Simulation summary

Task: estimate the PBEsol result for SnSi3O8 (R3m, no. 160).
Answer: volume per atom 20 Å³ per atom

Task: estimate the r²SCAN result for Pb2Al2Ba3 (Immm, no. 71).
Answer: volume per atom 37 Å³ per atom